Computed values

monoclinic Ni4Fe3V2 [C2/m]
functional: SevenNet-l3i5 (machine-learned potential)
incompressibility: 165 GPa

tetragonal Pd4FeSc5 [P4/mmm]
functional: r2SCAN
incompressibility: 122 GPa

orthorhombic AlIn2BSb4 [Amm2]
functional: PET-MAD-S 1.6 (machine-learned potential)
incompressibility: 52 GPa

tetragonal Cd2GaFe3 [P4/mmm]
functional: r2SCAN
incompressibility: 114 GPa

L10-ordered AuFe
functional: PBEsol
incompressibility: 175 GPa

tetragonal InCd2NaS4 [I-42m], lattice parameters set to AgCd2InS4 values
functional: PET-MAD-S 1.6+D3(BJ) (machine-learned potential)
incompressibility: 61 GPa

tetragonal MoLi2NaO4 [I-42m]
functional: PET-OMat-S (machine-learned potential)
remark: doubtful: it relaxed to a cell whose proportions differ from the given one's by over 8%
incompressibility: 47 GPa

MoCoSi [F-43m]
functional: r2SCAN
incompressibility: 220 GPa

tetragonal Ga4CoSc5 [P4/mmm]
functional: SevenNet-0 (machine-learned potential)
incompressibility: 76 GPa

trigonal Ca6SO2Br6 [P-31m]
functional: rVV10
incompressibility: 29 GPa

orthorhombic Al6NbTi [Cmmm]
functional: PET-OMAD-S (machine-learned potential)
incompressibility: 108 GPa

orthorhombic ordered In0.5Ga0.5Bi [Pmm2]
functional: PBEsol
incompressibility: 48 GPa

rhombohedral Au3K2FrSb2 [R-3m]
functional: PET-MAD-S 1.6 (machine-learned potential)
incompressibility: 24 GPa

orthorhombic MnPdY [Pmma]
functional: r2SCAN
remark: not the ground state; doubtful
incompressibility: 110 GPa

Nb3Mo13 [Amm2]
functional: PET-MAD-S 1.6 (machine-learned potential)
incompressibility: 165 GPa

cubic Au4GeSb3 [Pm-3m]
functional: PBEsol
incompressibility: 99 GPa

tetragonal MgIn2Se4 (magnesium indium selenide) [I-4]
functional: PBEsol
incompressibility: 29 GPa

orthorhombic LiPd5 [Cmmm]
functional: PET-OMat-S (machine-learned potential)
incompressibility: 134 GPa

Sc5Pt4Zn [P4/mmm]
functional: MACE-MPA-0 (machine-learned potential)
incompressibility: 116 GPa

tetragonal LaAgGe2Al [I-4m2]
functional: PET-OMat-S (machine-learned potential)
incompressibility: 75 GPa

monoclinic AlIn2N2As [Cm]
functional: PET-MAD-S 1.6 (machine-learned potential)
incompressibility: 112 GPa

hexagonal AlCoMg2 [P63/mmc], lattice parameters set to Mg2PtAl values
functional: PET-OMat-S (machine-learned potential)
incompressibility: 54 GPa

hexagonal Ti3Hf3GeSi2 [P-62m]
functional: r2SCAN
incompressibility: 149 GPa

Sn2SiGe2 [Cm]
functional: PET-OMAD-S (machine-learned potential)
incompressibility: 54 GPa